Computed values

Formula, Space group, Functional, R at λ = 450 nm [%], R at λ = 550 nm [%], R at λ = 633 nm [%], R at λ = 650 nm [%]
trigonal Mg3Au2, P-3m1, r²SCAN, 66, 70, 61, 60